First-principles data

alpha-cristobalite SiO₂ (101) surface carrying 4.9 × 10¹⁴ single silanols/cm², band of the Si-O stretch of O bonded to Hf and Si (mixed with the Hf-O stretch of O bonded to Hf and Si; one mode per cell) at the reacting site before the step O-HfBr3* + NH3 → O-HfBr2(NH2)* + HBr (earlier: HfBr4 binds at O-H and loses Br as HBr), cell area 1.6 nm²
functional: DFT (PBEsol)
remark: such values missed their lab check in r2SCAN+rVV10
harmonic vibrational frequency: 1003 cm^-1